At the r2SCAN+rVV10 level, an F atom (in F5W; bonded to W; one of 5 alike) of the adsorbed product of the step O-H* + WF6 → O-WF5* + HF on AlN (10-10) face with all top aluminum sites singly occupied by OH and all top nitrogen sites singly occupied by hydrogen (θ = 1.08 nm⁻²) (remark: the surface is metastable, as it has a lower form; the product may have lower forms) shows an internuclear distance of the fluorine-tungsten bond of 1.86 angstrom and a height relative to the topmost heavy atom of the surface before adsorption of 1.2 angstrom.